Calculated properties

cubic Nb1 V1 W2 [#216] by PET-OMAD-S (machine-learned potential) => cell volume per atom 15.5 Å^3/atom
Ba2TiTaO6 [P4/mmm] by SCAN+rVV10 => cell volume per atom 13.2 Å^3/atom